Calculated properties

At the r2SCAN+rVV10 level, Ti3InN (100) on top of NbC (100) shows a separation work of 3.02 J m-2, a shortest distance across the interface of 2.09 Å and a ΔΦ (film relative to the substrate) of -0.05 eV. At the r2SCAN+rVV10 level, CoSi (100) on top of TaC (100) shows a separation work of 2.91 J m-2, a shortest distance across the interface of 1.97 Å and a ΔΦ (film relative to the substrate) of 1.03 eV. According to r2SCAN+rVV10, SnO (001) on top of cubic ZnS (100) has a separation work of 0.57 J m-2, a shortest distance across the interface of 2.86 Å and an interface dipole of -0.97 eV. According to r2SCAN+rVV10, Cr3Si (100) on top of V2AlC (10-10) has a separation work of 2.91 J m-2, a shortest distance across the interface of 2.00 Å and a ΔΦ (film relative to the substrate) of -0.33 eV. According to r2SCAN+rVV10, MoO3 (100) on top of BeSe (110) has a separation work of 0.52 J m-2, a shortest distance across the interface of 1.61 Å and an interface dipole of 0.59 eV. According to r2SCAN+rVV10, Fm-3m LuS(100) on P-4m2 AlInAs2(001) [zincblende (100)] (remark: this method failed a lab check: work of separation) has a separation work of 1.20 J m-2. At the r2SCAN+rVV10 level, tetragonal MoO2 (001) on top of TiC (100) shows a separation work of 1.67 J m-2, a shortest distance across the interface of 1.97 Å and a ΔΦ (film relative to the substrate) of -0.20 eV. According to r2SCAN+rVV10, TbMg (110) on top of MoP2 (010) has a separation work of 2.70 J m-2, a shortest distance across the interface of 2.47 Å and a ΔΦ (film relative to the substrate) of -1.22 eV. At the r2SCAN+rVV10 level, R-3 Ba2BiSbO6(0001) on Fm-3m Na2S(111) shows a separation work of 0.85 J m-2, a shortest distance across the interface of 2.23 Å and an interface dipole of -0.16 eV. According to r2SCAN+rVV10, Cr(110) on NbB(111) (CrB structure) has an ideal work of separation (W_sep) of 4.22 J m-2, a min(W_sep, 2γ_metal) of 4.22 J m-2, a θc of 70 degrees and an interface spacing of 1.81 Å. At the r2SCAN+rVV10 level, Au (001) bonded to Sr-terminated SrHfO3 (010) (orthorhombic perovskite structure) (remark: this method failed a lab check: a work of adhesion's change between two substrates) shows an ideal work of separation (W_sep) of 0.85 J m-2, a min(W_sep, 2γ_metal) of 0.85 J m-2 and a θc of 113 degrees. According to r2SCAN+rVV10, Mo (111) on top of TaNi2 (110) has a separation work of 5.04 J m-2, a shortest distance across the interface of 2.29 Å and a ΔΦ (film relative to the substrate) of -0.92 eV.